freestanding (111)-oriented Hf0.5Zr0.5O2 thin film 3 cation layers thick, cut from the ferroelectric orthorhombic Pca2_1 phase, polar c axis, alternating Hf/Zr planes, 1 × (F⁻ added to the positive face, O → F on the negative face) per 45 Å² surface cell by r2SCAN+rVV10 (remark: not checked against measurements) => tensile surface stress along the 7.14 Å in-plane lattice vector (compression negative) 4.43 N/m, tension-positive surface stress at right angles to the cell's 7.14 Å side 3.15 N/m, magnitude of the shear component of the surface stress along the 7.14 Å axis 0.19 N/m